Computed values

Within DFT (r2SCAN), orthorhombic Nb13Ru3 [Amm2, #38] is found to have an absorption of a small sphere in water (400 to 700 nm) of 11 μm²/μm³ and an absorption of a small sphere in water (700 to 1350 nm) of 3.1 μm²/μm³.